We ran r2SCAN meta-GGA on hexagonal Ni₂RhPtSi₂ [P6̄2m] and found that its shear modulus is 61.9 GPa and its Young's modulus is 171 GPa. When hexagonal YbMgGe [P6̄2m] is calculated with r2SCAN meta-GGA, the shear modulus is 47.1 GPa and the Young's modulus is 111 GPa. When hexagonal MgAuIn [P6̄2m] is calculated with DFT (PBE), the shear modulus is 22 GPa and the Young's modulus is 59 GPa. We ran r2SCAN+rVV10 on SiC2F5 [P-1] and found that its shear modulus is 21 GPa and its Young's modulus is 51 GPa. When rhombohedral GdRh₃ [R3̄m] is calculated with r2SCAN meta-GGA, the shear modulus is 55 GPa and the Young's modulus is 149 GPa. We ran r2SCAN meta-GGA on tetragonal NaRh₂As₂ [I4/mmm] and found that its shear modulus is 16 GPa and its Young's modulus is 43 GPa. We ran r2SCAN meta-GGA on hexagonal LuHS [P6̄m2] and found that its shear modulus is 82.3 GPa and its Young's modulus is 195 GPa. We ran r2SCAN+rVV10 on K2Sr(CO3)2 [R-3m] and found that its shear modulus is 21 GPa and its Young's modulus is 55 GPa. When tetragonal Na₂H(BH₄) [I4̄2d] is calculated with r2SCAN meta-GGA, the shear modulus is 8.1 GPa and the Young's modulus is 21 GPa. When NaO2 [Immm] is calculated with r2SCAN meta-GGA, the shear modulus is 11 GPa and the Young's modulus is 30 GPa. We ran r2SCAN+rVV10 on cubic CaGa₂O₄ [Fd3̄m] and found that its shear modulus is 40.3 GPa and its Young's modulus is 112 GPa. We ran r2SCAN meta-GGA on GdBe2Si2 [I4/mmm] and found that its shear modulus is 35.6 GPa and its Young's modulus is 95.5 GPa. We ran r2SCAN meta-GGA on orthorhombic RuSb₂Te [Immm] and found that its shear modulus is 62 GPa and its Young's modulus is 153 GPa. We ran r2SCAN+rVV10 on mixed-valence perovskite CsAuCl₃ and found that its shear modulus is 9 GPa and its Young's modulus is 24 GPa. When Mg2ThSe4 [Cccm] is calculated with r2SCAN+rVV10, the shear modulus is 27 GPa and the Young's modulus is 70 GPa. We ran r2SCAN meta-GGA on D03 Fe₃Ni and found that its shear modulus is 91 GPa and its Young's modulus is 235 GPa. When tetragonal BaCdAsF [P4/nmm] is calculated with r2SCAN+rVV10, the shear modulus is 29 GPa and the Young's modulus is 74 GPa. We ran r2SCAN meta-GGA on orthorhombic La₃Sb₂Te [Immm] and found that its shear modulus is 32 GPa and its Young's modulus is 81 GPa. When rhombohedral RhOsS₃ [R32] is calculated with r2SCAN meta-GGA, the shear modulus is 83 GPa and the Young's modulus is 213 GPa. When SmLuP2 [R-3m] is calculated with r2SCAN meta-GGA, the shear modulus is 65 GPa and the Young's modulus is 157 GPa. When Sc3Ni7Si5 [Fmm2] is calculated with r2SCAN meta-GGA, the shear modulus is 57.7 GPa and the Young's modulus is 154 GPa. When MoSi2-type Hf₂Cu is calculated with DFT (PBE), the shear modulus is 57 GPa and the Young's modulus is 148 GPa. We ran r2SCAN+rVV10 on tetragonal PaAsTe [P4/nmm] and found that its shear modulus is 36 GPa and its Young's modulus is 93 GPa. When hexagonal TiReB₄ [P6₃mc] is calculated with DFT (PBE), the shear modulus is 215.5 GPa and the Young's modulus is 513 GPa. When hexagonal Lu₂Hf₂SiS₃ [P6₃/mmc] (NSP calculation) is calculated with DFT (PBE), the shear modulus is 60 GPa and the Young's modulus is 152 GPa. When rhombohedral Li₂Ga₇ [R3m] is calculated with r2SCAN meta-GGA, the shear modulus is 44 GPa and the Young's modulus is 105 GPa. We ran r2SCAN meta-GGA on orthorhombic LuPS [Pnma] and found that its shear modulus is 69 GPa and its Young's modulus is 168 GPa. We ran r2SCAN meta-GGA on hexagonal Ta₂Ni₃Si [P6₃/mmc] and found that its shear modulus is 130 GPa and its Young's modulus is 330 GPa. We ran r2SCAN meta-GGA on FeSi-type CrGe (NSP calculation) and found that its shear modulus is 109 GPa and its Young's modulus is 273 GPa. We ran r2SCAN meta-GGA on hexagonal Re₃IrN [P6₃mc] and found that its shear modulus is 209 GPa and its Young's modulus is 535 GPa. We ran DFT (PBE) on Pr3Ni4Ge4 [Immm] and found that its shear modulus is 39.1 GPa and its Young's modulus is 104 GPa. We ran r2SCAN meta-GGA on hexagonal Na₂Li₃AuSb₂ [P6₃/mmc] and found that its shear modulus is 11 GPa and its Young's modulus is 29 GPa.